First-principles data

crystal  system  theory  remark  result
bare rutile TiO2(110)  surface Ti atom (bonded to 5 O, and to Si of the adsorbate; 1.2 Å below the adsorbate-free surface's top heavy atom) beside the adsorbed product of the step Si2Cl6 → SiCl3* + SiCl3* (SiCl3 = trichlorosilyl), coverage 0.87 per nm²  PBEsol ΔSCF on r2SCAN+rVV10 geometries  its lab check passed, but had no case like this; its calibration, in a metal, may not carry over; the product may have lower forms; less sure for a transition metal in a compound  Ti 2p3/2 binding energy (referenced to the vacuum level of the adsorbate-free surface, calibrated to one measured line) 462.89 eV
bare TiN(100)  surface Ti atom (bonded to 5 N, and to Cl of the adsorbate; 0.1 Å above the adsorbate-free surface's top heavy atom) beside the adsorbed product of the step BCl3 → BCl2* + Cl*, coverage 0.86 per nm²  PBEsol ΔSCF on r2SCAN+rVV10 geometries  its lab check passed, but had no case like this; its calibration, in a metal, may not carry over; the product may have lower forms  Ti 2p3/2 binding energy (referenced to the Fermi level, calibrated to one measured line) 455.19 eV
clean (001) face of TiSi2 in the C54 structure  surface Ti atom (bonded to H and 8 Si, and to C of the adsorbate; level with the adsorbate-free surface's top heavy atom; one of 2 alike) beside intact adsorbed Ti(OiPr)4, coverage 0.64 per nm²  PBEsol ΔSCF on r2SCAN+rVV10 geometries  its lab check passed, but had no case like this; the thin slab distorts; the surface is metastable, as it has a lower form; its calibration, in a metal, may not carry over  Ti 2p3/2 binding energy (referenced to the Fermi level, calibrated to one measured line) 453.78 eV
bare Ti(0001)  surface Ti atom (bonded to 9 Ti, and to 2 N of the adsorbate; 0.2 Å above the adsorbate-free surface's top heavy atom) beside the adsorbed product of the step N2H4 → NHNH2* + H* (N2H4 dissociates at a bond to H), coverage 0.84 per nm²  PBEsol ΔSCF on r2SCAN+rVV10 geometries  its lab check passed, but had no case like this; the product may have lower forms  Ti 2p3/2 binding energy (referenced to the Fermi level, calibrated to one measured line) 453.85 eV; Ti 2p3/2 core-level shift with respect to the substrate line 0.11 eV
Ti3AlC(001)/amorphous HfO2/Ti3AlC(001)  Ti atom (bonded to 1 C at 2.12 Å, 4 Al at 2.80 to 3.05 Å and 4 Ti at 2.90 to 2.93 Å; 2.1 Å from the defect's centre; 4.1 Å into the electrode from the electrode's outer plane) at a C vacancy (2.0 Å into the electrode from the electrode's outer plane) in a stack  r2SCAN ΔSCF  atoms' shifts narrowly missed their lab check; one small model of the interface; the stack's own moments are left out  Ti 2p3/2 BE (vs. EF, calibrated to one measured line) 454.06 eV; Ti 2p core-level shift (CLS) referenced to the mean binding energy within the electrode in the absence of the defect -0.16 eV